First-principles data

According to PET-OMAD-S (machine-learned potential), InBPSb (space group Pmm2) has a lowest q = 0 optical phonon frequency ν_opt (minus sign if imaginary) of 46.64 cm-1.

At the PET-OMat-S (machine-learned potential) level, ordered Sn₀.₅Ge₀.₂₅Si₀.₂₅ (space group P4̄m2) ((001)-plane biaxial strain: -1.5%, cell clamped out of plane) shows a lowest q = 0 optical phonon frequency ν_opt (minus sign if imaginary) of 52.83 cm-1.

According to DFT-PBEsol, hcp Cu (space group P63/mmc) (+2% biaxial strain in the (0001) plane, other dimensions held) has a lowest q = 0 optical phonon frequency ν_opt (minus sign if imaginary) of 110.0 cm-1.

According to MACE-MPA-0 (machine-learned potential), AuMn2FeO4 (space group Pmmm) has a lowest q = 0 optical phonon frequency ν_opt (minus sign if imaginary) of -60.92 cm-1.

At the MACE-MPA-0+D3(BJ) (machine-learned potential) level, ordered NaTa₀.₅Nb₀.₅O₃ (space group R3) shows a lowest q = 0 optical phonon frequency ν_opt (minus sign if imaginary) of 135.4 cm-1.

At the SevenNet-l3i5 (machine-learned potential) level, PNbSb2O10 (space group Pm) shows a lowest q = 0 optical phonon frequency ν_opt (minus sign if imaginary) of -193.5 cm-1.

At the rev-vdW-DF2 level, ZnGeO₂ (space group P4mm) shows a lowest q = 0 optical phonon frequency ν_opt (minus sign if imaginary) of 56.44 cm-1.

According to DFT-PBEsol, a 2D form of gallium monotelluride (GaTe) (under an in-plane biaxial strain of +2%) has a lowest q = 0 optical phonon frequency ν_opt (minus sign if imaginary) of 43.14 cm-1.

According to MACE-MPA-0 (machine-learned potential), ordered Ga₀.₅Al₀.₅P₀.₅Sb₀.₅ (space group R3m) (+2% equibiaxial strain in (0001)) has a lowest q = 0 optical phonon frequency ν_opt (minus sign if imaginary) of 69.04 cm-1.

At the PET-OMat-S (machine-learned potential) level, Ni4AuCuSn2 (space group R-3m) shows a lowest q = 0 optical phonon frequency ν_opt (minus sign if imaginary) of 67.13 cm-1.

According to DFT-PBEsol, Mg2Sb (space group I4/mmm) has a lowest q = 0 optical phonon frequency ν_opt (minus sign if imaginary) of 62.85 cm-1.

At the DFT-PBE level, Pb3CGe2 (space group P3m1) shows a lowest q = 0 optical phonon frequency ν_opt (minus sign if imaginary) of 27.01 cm-1.

At the PET-OMat-S (machine-learned potential) level, InAuFeZr (space group P4mm) shows a lowest q = 0 optical phonon frequency ν_opt (minus sign if imaginary) of 75.06 cm-1.

At the DFT-PBEsol level, Cd₃SrF₈ (space group Pm3̄m) (at 8 gigapascals) shows a lowest q = 0 optical phonon frequency ν_opt (minus sign if imaginary) of 112.6 cm-1, a one-third of the trace of the high-frequency dielectric tensor of 2.711, a long-wavelength index of refraction (isotropic average) of 1.646 and a signed birefringence (nε − nω) of 0.000.

According to DFT-PBE, InYSr₂Te₅ (space group Cmc2₁) has a lowest q = 0 optical phonon frequency ν_opt (minus sign if imaginary) of 30.56 cm-1.

At the GFN1-xTB (tight binding) level, ordered AlAs₀.₈Sb₀.₂ (space group R3m) shows a lowest q = 0 optical phonon frequency ν_opt (minus sign if imaginary) of -25.94 cm-1.

At the DFT-PBE level, antifluorite sodium monosulfide ((001)-plane biaxial strain: +1.6%, cell clamped out of plane) shows a lowest q = 0 optical phonon frequency ν_opt (minus sign if imaginary) of 174.2 cm-1.

Experimentally, AlP (F-43m) has an electronic permittivity of 7.54. At the DFT-PBEsol level, wurtzite aluminum monophosphide (space group P6₃mc) shows a lowest q = 0 optical phonon frequency ν_opt (minus sign if imaginary) of 99.09 cm-1 and a one-third of the trace of the high-frequency dielectric tensor of 8.410.

At the PET-OMAD-S (machine-learned potential) level, Nb2Ge3C5 (space group R3m) shows a lowest q = 0 optical phonon frequency ν_opt (minus sign if imaginary) of 65.23 cm-1.

At the DFT-r2SCAN level, WMo2 (space group P-3m1) (+1% biaxial strain in the (0001) plane, other dimensions held) shows a lowest q = 0 optical phonon frequency ν_opt (minus sign if imaginary) of 176.5 cm-1.

At the DFT-PBEsol level, AgLi₂Cl₃ (space group Immm) (+0.8% equibiaxial strain in (100)) shows a lowest q = 0 optical phonon frequency ν_opt (minus sign if imaginary) of 47.19 cm-1, a one-third of the trace of the high-frequency dielectric tensor of 3.728 and a long-wavelength index of refraction (isotropic average) of 1.931.

According to DFT-r2SCAN, Al₃As₂Sb (space group I4̄m2) (-2% equibiaxial strain in (001)) has a lowest q = 0 optical phonon frequency ν_opt (minus sign if imaginary) of 75.25 cm-1, a one-third of the trace of the high-frequency dielectric tensor of 8.930 and a long-wavelength index of refraction (isotropic average) of 2.988.

At the DFT-PBE level, ordered Si₀.₅Ge₀.₅ (space group P3m1) shows a lowest q = 0 optical phonon frequency ν_opt (minus sign if imaginary) of 55.28 cm-1.

According to DFT-PBEsol, CuPt-ordered InSb₀.₅As₀.₅ (space group R3m) has a lowest q = 0 optical phonon frequency ν_opt (minus sign if imaginary) of 35.76 cm-1.